crystal, symmetry, system, theory, remark, result
AlCr3Nb2, R-3m, "In substitutional on Al (In_Al), 1 out of 4", HSEsol, -, mean density of states in a window of roughly ±0.4 eV centred on E_F 0.428 states/eV per atom
Sn3Ca9O2, P-3m1, "In substitutional on Sn (In_Sn) (site 2 of 2), 1 out of 6", HSE12, "doubtful: the moment doesn't fit the electron count, so bands are partly filled on this k-mesh", theoretical max. energy gap near E_F 0.373 eV; theoretical E_gap (HOMO-LUMO) 0.000 eV; M_tot per cell 0.500 μB; largest single-site spin moment (m_max) 0.055 μB
NiMgSi(010) slab, Pnma, 5.9 Å thick film, DFT-PBEsol, -, work function Φ 4.28 eV
BaZn2Al, R-3m, "(11-20) surface, 6.6 Å film", DFT-HSE06, -, work function Φ 3.21 eV
Fe13Ge3, Pm-3m, "Ag substituting for Fe (site 2 of 4), 1 in 26", SevenNet-l3i5 (machine-learned potential), -, substitutional energy 1.84 eV
Ca4Sb2S, I-42d, "Te substituting for Sb, 1 in 8", SCAN+rVV10, -, M_tot per cell 0.999 μB; largest single-site spin moment (m_max) 0.055 μB
W3GeSi5, Fmm2, "Nb substituting for W (next to 3 Ge and 7 Si), 16.7% Nb", DFT-r2SCAN, -, cell length a 4.578 Å; unit cell dimension b 13.75 Å; c-axis length 7.926 Å; ⟨d⟩ from the doped site to its 10 NNs 2.651 Å; relative change in volume per atom 1.249 %
ordered InP0.5Sb0.5, P-3m1, "neutral Sb vacancy (V_Sb) (site 1 of 2), 36-atom supercell", DFT-PBEsol, -, mean density of states in a window of roughly ±0.4 eV centred on E_F 0.405 states/eV per atom
NbRb3SeSTe2, Cm, -, optB88-vdW, -, E_form -1.11 eV per atom
VNb2TaN4(11-20) slab, P3m1, 7.2 Å thick film, optPBE-vdW, doubtful, work function Φ 4.37 eV
CrNa2KO4, I-42m, -, PET-OMat-S (machine-learned potential), -, cell volume per atom 15.7 Å^3/atom
Al2Te5, C2/m, "2D form, 2 layers thick", HISS+SOC, -, theoretical electronic band gap 1.76 eV
ZnMn2O6, P-31m, "neutral Cu interstitial (Cu_i), 27-atom supercell", DFT-r2SCAN, doubtful, mean density of states in a window of roughly ±0.4 eV centred on E_F 0.322 states/eV per atom; spin polarisation in the vicinity of the Fermi level 87.50 %; M_tot per cell 13 μB; largest single-site spin moment (m_max) 2.493 μB
RhZnLa2O6(010) slab, P21/c, 11.3 Å thick film, DFT-r2SCAN, -, average nearest-neighbor distance 2.054 Å; film thickness measured between the outermost atomic centers 10.43 Å; shortest interatomic contact 1.916 Å
NiAl8MoTi2, P3m1, -, DFT-r2SCAN, -, cell volume per atom 14.9 Å^3/atom
Bi2AsSe, R-3m, "neutral antisite As on the Bi sublattice (As_Bi), relative to the pure elements, supercell of 28 atoms", DFT-HSE06, doubtful: it includes the strain energy of another functional's geometry, defect formation energy 0.28 eV
ordered Hf0.5Ti0.5W7, Cmmm, "neutral antisite Hf on the W sublattice (Hf_W) (site 1 of 6), relative to the pure elements, supercell of 32 atoms", DFT-r2SCAN, -, defect formation energy 0.57 eV
Ge7Si5C4, P1, -, DFT-r2SCAN, -, mean density of states in a window of roughly ±0.4 eV centred on E_F 0.131 states/eV per atom
NbBr2I2, Immm, "Te substitutional on I (Te_I) (site 1 of 2), 1 out of 16", HSE06+D3, -, cell length a 7.611 Å; unit cell dimension b 8.661 Å; c-axis length 10.22 Å; ⟨d⟩ from the doped site to its 2 NNs 2.669 Å; relative change in volume per atom -0.093 %
NiFe2W(100) slab, I-4m2, 7.2 Å thick film, HSEsol, -, work function Φ 4.47 eV
TiTa2W2Mo4, C2/m, "(001) surface, 13.4 Å film", EAM (force field), -, surface energy 2.17 J/m^2
CuIr4Ba2Sb3, P-4m2, -, DFT-PBEsol, -, mean density of states in a window of roughly ±0.4 eV centred on E_F 0.589 states/eV per atom
Hf2CSe(11-20) slab, R3m, 10.1 Å thick film, DFT-PBEsol, -, mean density of states in a window of roughly ±0.2 eV centred on E_F 0.424 states/eV per atom
NaLiTa2S4, P-3m1, "(11-20) surface, 8.3 Å film", DFT-PBEsol, -, surface energy 1.62 J/m^2
MnRbAs, P4/nmm, "neutral antisite Mn on the As sublattice (Mn_As), relative to the pure elements, supercell of 24 atoms", optB88-vdW, doubtful: it includes the strain energy of another functional's geometry, defect formation energy 4.21 eV
BiAuPd14, P4/mmm, "neutral Pd vacancy (V_Pd) (site 1 of 5), relative to the pure elements, supercell of 32 atoms", DFT-r2SCAN, -, defect formation energy 1.11 eV
Fe2Pd6Au, Fmmm, "neutral Pd-on-Fe antisite, 27-atom cell", r2SCAN+rVV10, doubtful, M_tot per cell 23.14 μB
GaInZn(001) slab, C2/m, 6.0 Å thick film, MVS, "doubtful: the run may have ended in a false, metastable or unconverged electronic or spin state", work function Φ 4.46 eV
Ti3TaNb2GeSi2, Amm2, -, DFT-HSE06, -, mean density of states in a window of roughly ±0.4 eV centred on E_F 0.529 states/eV per atom; polycrystalline shear modulus in the Voigt-Reuss-Hill approximation 97.36 GPa; VRH Young's modulus 248.6 GPa; ω_max(Γ) of the simulation cell 434.7 cm⁻¹; ΔE_mix vs. P-62m Ti3Nb3GeSi2 and P-62m Ti3Ta3GeSi2 -0.222 meV per atom; ν_H 0.277
In6Ir4Sr(001) slab, I-42m, 15.0 Å thick film, DFT-r2SCAN, -, mean density of states in a window of roughly ±0.2 eV centred on E_F 0.652 states/eV per atom
NiMnS4, -, "As substitutional on S (As_S) (next to 1 Mn and 2 Ni) in a sheet, 1 out of 24", DFT-PBEsol, "doubtful: the moment doesn't fit the electron count, so bands are partly filled on this k-mesh", mean density of states in a window of roughly ±0.4 eV centred on E_F 0.382 states/eV per atom; spin polarisation in the vicinity of the Fermi level -15.39 %; M_tot per cell 15.83 μB; largest single-site spin moment (m_max) 2.581 μB
VMoSe3Te, P3m1, "Bi substitutional on vanadium (Bi_V), 1 out of 4", rev-vdW-DF2, -, mean density of states in a window of roughly ±0.4 eV centred on E_F 0.423 states/eV per atom; spin polarisation in the vicinity of the Fermi level 10.75 %; M_tot per cell 2.849 μB; largest single-site spin moment (m_max) 0.988 μB